t-lanthanum vanadate; PBEsol; lowest q = 0 optical phonon frequency ν$_{opt}$ (minus sign if imaginary) 82.39 1/cm; average lattice thermal conductivity at 300 K 7.652 W/mK; lattice thermal conductivity κ$_{⊥}$ (normal to c) at 300 K 6.736 W/mK; c-axis phonon thermal conductivity κ$_{ph}$ at T = 300 K 9.484 W/mK; average κ$_{L}$ at 300 K (isotopically pure) 7.658 W/mK
Zn$_{2}$CuPd (Fm$\bar{3}$m); r2SCAN; density 9.384 g cm⁻³; mean nearest-neighbour distance 2.585 Å; unit-cell edge length a 5.971 Å; mean distance d$_{avg}$ of the 8 nearest atoms from the Zn site 2.585 Å